| formula | symmetry | case | functional | electron affinity [eV] |
|---|---|---|---|---|
| orthorhombic SrSnO₃ | Pnma, #62 | (001) face, 11.4 Å slab | DFT-PBEsol | 4.59 |